Calculated properties

## La₂NiS (Cmcm), (001) slab, 6.2-Å-thick slab
GGA-PBEsol results
remark: doubtful
density of states within about 0.2 eV of the Fermi level: 0.616 states/eV per atom

## TaAu₅, (10-10) slab, thickness ≈ 13 Å, indexed as {11-20} in the underlying hexagonal cell
HSE results
density of states within about 0.2 eV of the Fermi level: 0.421 states/eV per atom